DFT results

We ran HSE06 + SOC on In0.25Al0.75N/Al0.0625Ga0.9375N on In0.125Ga0.875N(10−10) and found that its calculated Eg(Al0.0625Ga0.9375N) is 3.07 eV.